Simulation summary

Sc(CH3CH(CH2)CH3)Cl2 on the mixed Al/Sc termination of Al3Sc(111) | rev-vdW-DF2 | minimum bond length from adsorbed-species scandium to surface aluminum 2.82 angstrom | shortest bond from adsorbate Sc to surface Sc 3.54 angstrom | minimum bond length from adsorbed-species carbon to surface scandium 2.59 angstrom | minimum bond length from adsorbed-species hydrogen to surface scandium 2.26 angstrom | minimum bond length from adsorbed-species chlorine to surface scandium 2.58 angstrom | max. Sc-C bond length (adsorbate) 2.67 angstrom